Simulation summary

sodium lanthanum zirconium oxide (NaLaZr$_{2}$O$_{6}$) (space group Imm2), +3.6% biaxial strain parallel to (001) | LDA | calculated direct gap E$_{g}$,dir 3.634 eV